DFT results

formula, system, functional, remark, result
oxygen diffusion toward the stepped Ir(211) surface from below, "adsorbate density 5.5 O nm⁻² (4/cell), subsurface-to-surface path of the weakest-bound atom between its lowest-energy sites, initial depth up to 2.15 Å, remaining adsorbates on the surface", BEEF-vdW on rescaled rev-vdW-DF2 geometries, not checked against measurements; the highest saddle may be that of a move along the surface; the saddle leads to a state with a displaced host atom, overall classical barrier height (ZPE excluded) 0.00 eV
inward diffusion of B at the ferromagnetic Ni(111) surface, "2.1 B atoms/nm², from the lowest-energy site within 2.15 Å below the surface to the lowest-energy site at a depth of 2.15–4.3 Å", BEEF-vdW on rescaled rev-vdW-DF2 geometries, not checked against measurements, overall classical barrier height (ZPE excluded) 1.67 eV
diffusion of O toward the bulk at the Al/Ru-terminated RuAl(110) surface, "4 O adatoms per cell (5.3 per nm²), the least tightly bound one going from its lowest-energy absorbed state up to 2.15 Å deep to the lowest-energy one 2.15–4.3 Å deep, the rest staying on the surface", BEEF-vdW on rescaled rev-vdW-DF2 geometries, not checked against measurements, overall classical barrier height (ZPE excluded) 1.76 eV
out-diffusion of nitrogen at the (111) face of platinum, "initial state: most stable site 2.15–4.3 Å deep, final state: most stable subsurface site down to 2.15 Å, moving atom: the most weakly adsorbed of 5 N per cell (10.6 nm⁻²), others remain adsorbed", r²SCAN+rVV10 on rescaled rev-vdW-DF2 geometries, not checked against measurements, overall classical barrier height (ZPE excluded) 1.94 eV
O penetration into W(100), "1.2 O atoms/nm², from the lowest-energy site within 2.15 Å below the surface to the lowest-energy site at a depth of 2.15–4.3 Å", r²SCAN+rVV10 on rescaled rev-vdW-DF2 geometries, the same calculation in rev-vdW-DF2 missed its lab check, overall classical barrier height (ZPE excluded) 0.52 eV
inward diffusion of O on Si/Ti-terminated TiSi₂ (C54) (131), "a < b < c axes, 1.4 O atoms/nm² coverage, out of the favoured surface site into the favoured site at most 2.15 Å below the surface", BEEF-vdW on rescaled rev-vdW-DF2 geometries, not checked against measurements, overall classical barrier height (ZPE excluded) 2.32 eV
low-cristobalite SiO₂(101) carrying 4.9 single (Q³) SiOH groups per 100 Å², "reaction Sn-O-H* + Zr(NMe2)4 → Sn-O-Zr(NMe2)3* + HNMe2 (next cycle's ligand exchange; following O-H* + SnCl4 → O-SnCl3* + HCl and then O-SnCl3* + H2O → O-SnCl2(OH)* + HCl and then O-SnCl2(OH)* + H2O → O-SnCl(OH)2* + HCl and then O-SnCl(OH)2* + H2O → O-Sn(OH)3* + HCl; the grafted Sn is bonded to one O and one OH of the surface), simulation cell of area 1.63 nm²", RPBE//r²SCAN+rVV10, r2SCAN+rVV10 missed its lab check on barriers; no saddle was found; the barrier from the intact adsorbed state is unknown; the starting surface has a lower form, overall energy barrier including desorption (largest rise from any state to a subsequent one) 0.59 eV
β-Si3N4(0001) with 6.0 NH2 and 6.0 NH per nm², "reaction Ta-N-H* + AlCl3 → Ta-N-AlCl2* + HCl (next cycle's ligand exchange; following N-H* + TaCl5 → N-TaCl4* + HCl and then N-TaCl4* + NH3 → N-TaCl3(NH2)* + HCl and then N-TaCl3(NH2)* + NH3 → N-TaCl2(NH2)2* + HCl and then N-TaCl2(NH2)2* + NH3 → N-TaCl(NH2)3* + HCl and then N-TaCl(NH2)3* + NH3 → N-Ta(NH2)4* + HCl; the grafted Ta is bonded to one NH of the surface), 1.50 nm² cell", rev-vdW-DF2//r²SCAN+rVV10, "r2SCAN+rVV10 missed its lab check on barriers; a higher saddle may lie on the way; a lower path may exist; the path ends above the lowest product, and the step's own rise may be far lower", overall energy barrier including desorption (largest rise from any state to a subsequent one) 2.07 eV
Si₀.₅Ge₀.₅(100)-2×1 with one Cl saturating the dangling bond of each dimer atom, "etch step (*Ge)GeCl3 + *Si-Cl → *Ge-*Si + GeCl4(g), where the two that stay were already bonded before the step (GeCl4 leaving, with a neighbour's Cl; once the site has reacted with 2 HCl), 1.22 nm² cell, at the germanium atom that initially has bonds of 2.15, 2.15 and 2.16 Å to chlorine and 2.49 Å to germanium and loses the 2.49 Å bond", rev-vdW-DF2//r²SCAN+rVV10, r2SCAN+rVV10 missed its lab check on barriers; a better way to the gas may need less; includes the strain of a crowded layer; one random arrangement of the alloy, "overall energy barrier (largest increase from any state to a subsequent one, including desorption) 1.75 eV"
hydrogen diffusion toward the stepped Rh(211) surface from below, "initial state: most stable site 2.15–4.3 Å deep, final state: most stable subsurface site down to 2.15 Å, moving atom: the most weakly adsorbed of 11 H per cell (15.5 nm⁻²), others remain adsorbed", r²SCAN+rVV10 on rescaled rev-vdW-DF2 geometries, not checked against measurements; the slab may have a lower magnetic state, overall classical barrier height (ZPE excluded) 0.37 eV
hydroxylated h-La₂O₃(0001) with 10.0 OH/nm², "reaction O-H* + O-Ta(NtBu)(NEt2)2* → (O)2Ta(NtBu)(NEt2)* + HNEt2 (later ligand exchange; following O-H* + Ta(NtBu)(NEt2)3 → O-Ta(NtBu)(NEt2)2* + HNEt2; the grafted Ta is bonded to one O and one OH of the surface), surface supercell of 1.20 nm²", ωB97M-V//r²SCAN+rVV10, "r2SCAN+rVV10 missed its lab check on barriers; may be largely strain; other bonds change too; the path ends above the lowest product, and the step's own rise may be far lower", overall energy barrier including desorption (largest rise from any state to a later one) 1.38 eV
"(0001) surface of α-Al₂O₃, hydroxylated with 15.3 bridging OH per nm²", "reaction O-H* + O-Zr(NEtMe)3* → (O)2Zr(NEtMe)2* + HNEtMe (later ligand exchange; following O-H* + Zr(NEtMe)4 → O-Zr(NEtMe)3* + HNEtMe; the grafted Zr is bonded to one O and two OH of the surface), simulation cell of area 1.37 nm²", r²SCAN+rVV10, "this method missed its lab check on barriers; the path ends above the lowest product, and the step's own rise may be far lower", overall energy barrier including desorption (largest rise from any state to a subsequent one) 0.99 eV
amorphous HfO2 with 6.7 F per nm², "ligand transfer F* + BBr3 → Br* + BFBr2, which hands Br to a top Hf atom (originally bonded to 5 F and 1 O), 1.19 nm² cell", ωB97M-V//r²SCAN+rVV10, "r2SCAN+rVV10 missed its lab check on barriers; a more strongly bound state lies off this path; no saddle was found; one patch of a glass that a learned potential made; the surface is metastable, as it has a lower form", overall barrier including desorption (largest rise from any state to a later one) 0.99 eV
diffusion of F toward the bulk at the Al/Co-terminated CoAl(110) surface, "weakest-bound atom of a 4.4 atoms/nm² F adlayer (3 per supercell), from its preferred adsorption site to its preferred subsurface site in the top 2.15 Å, others still adsorbed", rev-vdW-DF2, not checked against measurements, overall classical barrier height (ZPE excluded) 4.44 eV; shift in activation energy due to zero-point vibrations 0 eV; preexponential factor A at 300 °C 2.9e+12 s⁻¹
diffusion of P toward the bulk at the Al/Sc-terminated Al₃Sc(111) surface, "1.1 P/nm², most stable surface site → most stable subsurface site within the top 2.15 Å", rev-vdW-DF2, not checked against measurements; the saddle leads to a state with a displaced host atom, overall classical barrier height (ZPE excluded) 1.58 eV; shift in activation energy due to zero-point vibrations -0.01 eV
inward diffusion of H at the N-terminated ε-TaN(10-11) surface, "1.2 H atoms/nm², from its most stable site on the surface to that up to 2.15 Å deep", RPBE on rescaled rev-vdW-DF2 geometries, not checked against measurements, overall classical barrier height (ZPE excluded) 1.37 eV
inward diffusion of N at the Ru(10-10) surface, "the most weakly bound atom of an adsorbed layer of 4.3 N atoms/nm² (3 per cell), with the others left on the surface, from its most stable site up to 2.15 Å deep to that 2.15 to 4.3 Å deep", rev-vdW-DF2, not checked against measurements, overall classical barrier height (ZPE excluded) 2.19 eV; shift in activation energy due to zero-point vibrations 0 eV; preexponential factor A at 300 °C 5.6e+12 s⁻¹
Cl out-diffusion at the Si/Ti-terminated Ti₅Si₃(0001) surface, "2.1 Cl/nm², most stable site at 2.15–4.3 Å depth → most stable site at depth ≤ 2.15 Å", BEEF-vdW on rescaled rev-vdW-DF2 geometries, not checked against measurements, overall classical barrier height (ZPE excluded) 3.20 eV
otherwise clean GaAs(001)-β2(2×4) surface, "reaction PH3(g) + Cl* → PH2* + HCl(g) (exchange with a surface group; the molecule's H atom bonds to the surface group's Cl atom, and the rest of the molecule stays on the surface) at a surface Ga atom at the trench's edge, H adsorbed on a neighbouring As atom, 2.55 nm² slab cell", r²SCAN+rVV10, "not checked against measurements; a higher saddle may lie on the way; the barrier may be largely the molecule's release from another site; the path ends above the lowest product, and the step's own rise may be far lower", overall energy barrier including desorption (largest rise from any state to a later one) 2.27 eV
ScF₃(100) at its fivefold site, "ligand transfer F* + AlCl(CH3)2 → Cl* + AlF(CH3)2, which hands Cl to a top Sc atom (originally bonded to 5 F; already with 1 Cl in place of as many F), cell area 1.62 nm²", r²SCAN+rVV10, this method missed its lab check on barriers; a higher saddle may lie on the way; a lower path may exist; a more strongly bound state lies off this path; other bonds change too; the saddle covers only part of the step; the saddle may be that of another motion, overall barrier including desorption (largest rise from any state to a later one) 2.38 eV
Cl-terminated Si(100)-(2×1) (one Cl per dimer atom), "etch step (*O)2(*SiCl)SiCl → the surface without it + SiCl2(g) (SiCl2 leaving, with its neighbour's Cl; O inserted in two of its back bonds), in-plane cell area of 1.18 nm²", HSE06-D3(BJ)//r²SCAN+rVV10, r2SCAN+rVV10 missed its lab check on barriers; a spin crossing wasn't calculated; for the first to leave a perfect terrace; other bonds change too; the products lie above the transition state; the saddle covers only part of the step, "overall energy barrier (largest increase from any state to a subsequent one, including desorption) 3.89 eV"
hydroxylated monoclinic ZrO₂ (001) with a bridging OH density of 7.5 nm⁻², "reaction O-H* + O-Ta(NMe2)4* → (O)2Ta(NMe2)3* + HNMe2 (later ligand exchange; following O-H* + Ta(NMe2)5 → O-Ta(NMe2)4* + HNMe2; the grafted Ta is bonded to two O of the surface), simulation cell of area 1.07 nm²", rev-vdW-DF2//r²SCAN+rVV10, r2SCAN+rVV10 missed its lab check on barriers; other bonds change too, overall energy barrier including desorption (largest rise from any state to a subsequent one) 0.53 eV
inward diffusion of H at the ferromagnetic Co(0001) surface, "5 H adatoms per cell (10.5 per nm²), the least tightly bound one going from its lowest-energy absorbed state up to 2.15 Å deep to the lowest-energy one 2.15–4.3 Å deep, the rest staying on the surface", BEEF-vdW on rescaled rev-vdW-DF2 geometries, not checked against measurements, overall classical barrier height (ZPE excluded) 0.60 eV
H-terminated Ge(110) (one H per surface Ge atom), "etch step (*Ge)(*GeH)2Ge• + XeF2(g) → (*Ge)(*GeH)2GeF + XeF(g) (the dangling bond taking F from XeF2), in-plane cell area of 1.36 nm²", rev-vdW-DF2//r²SCAN+rVV10, r2SCAN+rVV10 missed its lab check on barriers; no saddle was found; other bonds change too; semilocal DFT tends to lower or remove radicals' barriers; the barrier from the intact adsorbed state is unknown, "overall energy barrier (largest increase from any state to a subsequent one, including desorption) 2.32 eV"
MgF₂ (110), "ligand transfer F* + SiCl4 → Cl* + SiFCl3, which hands Cl to a top Mg atom (originally bonded to 5 F), cell area 1.58 nm²", rev-vdW-DF2//r²SCAN+rVV10, r2SCAN+rVV10 missed its lab check on barriers; a more strongly bound state lies off this path, overall barrier including desorption (largest rise from any state to a later one) 0.68 eV
inward diffusion of S at the Pd(111) surface, "1.7 S atoms/nm², from its most stable site on the surface to that up to 2.15 Å deep", RPBE on rescaled rev-vdW-DF2 geometries, not checked against measurements, overall classical barrier height (ZPE excluded) 1.47 eV
"fluorinated wurtzite ZnO(10-10), with 11.9 F per nm²", "ligand transfer F* + MoO2Cl2 → Cl* + MoO2FCl, which hands Cl to a top Zn atom (originally bonded to 4 F and 1 O), 1.34 nm² cell", HSE06-D3(BJ)//r²SCAN+rVV10, "r2SCAN+rVV10 missed its lab check on barriers; a lower path may exist; a more strongly bound state lies off this path; includes a rearrangement after desorption; other bonds change too; the surface is metastable, as it has a lower form", overall barrier including desorption (largest rise from any state to a later one) 0.42 eV
outward diffusion of F at the Si-terminated PtSi(011) surface, "axes b < a < c, 1.3 F atoms/nm², from its most stable site 2.37 to 4.73 Å deep to that up to 2.37 Å deep", BEEF-vdW on rescaled rev-vdW-DF2 geometries, not checked against measurements, overall classical barrier height (ZPE excluded) 1.14 eV
F diffusion into the Si-terminated ZrSi₂(021) surface, "lattice parameters c < a < b, F coverage 1.6 nm⁻², from the lowest-energy surface site to the lowest-energy site no deeper than 2.58 Å", rev-vdW-DF2, not checked against measurements, overall classical barrier height (ZPE excluded) 2.84 eV; shift in activation energy due to zero-point vibrations -0.01 eV; preexponential factor A at 300 °C 3.5e+12 s⁻¹
in-diffusion of H at Mo/Si-terminated tetragonal MoSi₂(110), "5 H adatoms per cell (9.3 per nm²), the least tightly bound one going from its lowest-energy absorbed state up to 2.15 Å deep to the lowest-energy one 2.15–4.3 Å deep, the rest staying on the surface", rev-vdW-DF2, not checked against measurements, overall classical barrier height (ZPE excluded) 0.60 eV; shift in activation energy due to zero-point vibrations 0 eV; preexponential factor A at 300 °C 8.8e+12 s⁻¹